Simulation summary

| Formula | Symmetry | System | Functional | Surface formation energy [J m⁻²] |
|---|---|---|---|---|
| Co3Al4 | C2/m | (110) surface, 10.9 Å film | DFT-PBEsol | 1.85 |